First-principles data

RPBE run on hafnium nitride (HfN) in P63/mmc, No. 194 finished: DOS within ~0.2 eV of EF = 0.255 states/eV per atom
DFT-PBEsol run on Sc2CoSiAs4 in P-6m2 finished: DOS within ~0.2 eV of EF = 0.942 states/eV per atom, spin polarization near the Fermi level = -30.89 %, highest spin magnetic moment among all atomic sites = 1.457 μB
DFT-PBE run on IrCo2NiAl4 in Pmmm finished: DOS within ~0.2 eV of EF = 0.421 states/eV per atom, spin polarization near the Fermi level = 13.50 %, highest spin magnetic moment among all atomic sites = 0.427 μB
DFT-PBE run on PbSb in P4/mmm, No. 123 finished: DOS within ~0.2 eV of EF = 0.654 states/eV per atom
optB88-vdW run on PtPdGe2 in Pmc21 finished: DOS within ~0.2 eV of EF = 0.279 states/eV per atom
PBE+D3(BJ) run on Li3Cd in Fm-3m finished: DOS within ~0.2 eV of EF = 0.425 states/eV per atom, average band velocity magnitude at EF = 8.045 10⁵ m/s
DFT-PBEsol run on Zr6CuZn in Pm-3, No. 200 finished: DOS within ~0.2 eV of EF = 1.083 states/eV per atom
DFT-r2SCAN run on ordered W0.625Mo0.375 in P2, No. 3, 4 GPa finished: DOS within ~0.2 eV of EF = 0.448 states/eV per atom